Calculated properties

Formula	Space group	System	Method	Remark	Conduction-band effective mass [m0]
Li4TiCO6	C2	-3% biaxial strain in the (001) plane	r²SCAN	doubtful	5.00
GeSi2N4	Pm, No. 6	(100) biaxial strain, ε = +1%	RPBE	-	0.40
MgCd2Zn3O6	C222	+0.5% biaxial strain in the (010) plane	PBEsol+D3	-	0.12
YLaSi2O7	C2	-	r²SCAN	-	0.61
magnesium cadmium zinc sulfide (MgCdZn2S4)	Pm, No. 6	-	GGA-PBEsol	-	0.18
gallium aluminum oxide (GaAlO3)	Cm, No. 8	[001], [010] shear strain component = +1.2%	GGA-PBE	-	0.31
strontium aluminum tin oxide (SrAl2SnO6)	I-42m, No. 121	-	SCAN	-	0.37
magnesium cadmium zinc telluride (Mg2Cd3ZnTe6)	C222, No. 21	uniaxial ε_[100] = +1%, ε⊥ = 0	GGA-PBE	-	0.10